LiTi6N8 (space group Fm-3m)
functional: DFT (r2SCAN)
formation energy per atom: -1.5 eV atom⁻¹

YbZrSb (space group P4/nmm), spin-orbit: if heavy
functional: Ziman's formula (on r2SCAN's electron-phonon coupling, with PBEsol's spin-orbit correction)
(1/ρ)(dρ/dT) of the phonon-limited resistivity at room temperature in r2SCAN with any SOC correction: 0.358 % per K

YB$_3$O$_6$ (space group R3), temperature: 300
functional: DFT (r2SCAN)
lattice contribution to the c-axis thermal conductivity at room temperature from Boltzmann transport theory at the r2SCAN level: 8.68 W/(m·K)

Ta$_2$O$_3$Br$_3$ (space group P4/mmm)
functional: hybrid DFT (HSE06)
magnetic moment: 0.0 μB/atom